Q: What does r2SCAN give for InGaAlBN4 (Pm) (remark: doubtful: it includes the strain energy of another functional's geometry)?
A: The energy of mixing from InGaAl2N4 and InGaB2N4 in the Pm structure is -2.622 meV/atom.